tetragonal Zn<sub>3</sub>AuY<sub>2</sub> in P4mm / r²SCAN / lowest optical phonon at the zone centre (negative if imaginary) 64.27 cm⁻¹
orthorhombic CuAg<sub>9</sub> in Pmmm / GFN1-xTB (tight binding) / lowest optical phonon at the zone centre (negative if imaginary) 24.67 cm⁻¹
tetragonal Y<sub>2</sub>Sb in P4/nmm / GGA-PBEsol / lowest optical phonon at the zone centre (negative if imaginary) 76.99 cm⁻¹
tetragonal Pd<sub>8</sub>Fe in I4/mmm / SevenNet-0 (machine-learned potential) / lowest optical phonon at the zone centre (negative if imaginary) 79.34 cm⁻¹
monoclinic C<sub>6</sub>H<sub>15</sub>N<sub>3</sub>O<sub>7</sub> in P2<sub>1</sub>, at 1.5 GPa / r²SCAN+D3(BJ) / lowest optical phonon at the zone centre (negative if imaginary) 40.58 cm⁻¹
Pd3Cu3Sn2 in Pmmm / PET-OMat-S (machine-learned potential) / lowest optical phonon at the zone centre (negative if imaginary) 66.78 cm⁻¹
orthorhombic TiCu<sub>2</sub>BaS<sub>4</sub> in I222 / N12 / lowest optical phonon at the zone centre (negative if imaginary) -37.30 cm⁻¹
tetragonal BiAgOSe in P4/nmm / SevenNet-l3i5 (machine-learned potential) / lowest optical phonon at the zone centre (negative if imaginary) 18.02 cm⁻¹
rhombohedral Sr<sub>2</sub>AsCl in R-3m / LDA / lowest optical phonon at the zone centre (negative if imaginary) 110.3 cm⁻¹
tetragonal Al<sub>3</sub>Ir<sub>4</sub>Ti in P4/mmm / PET-OMat-S (machine-learned potential) / lowest optical phonon at the zone centre (negative if imaginary) 107.7 cm⁻¹
Sr3Ta2TiO9 in P-3m1 / SevenNet-l3i5 (machine-learned potential) / lowest optical phonon at the zone centre (negative if imaginary) 77.88 cm⁻¹
hexagonal Al<sub>2</sub>GaC in P6<sub>3</sub>/mmc / MACE-MPA-0 (machine-learned potential) / lowest optical phonon at the zone centre (negative if imaginary) 44.91 cm⁻¹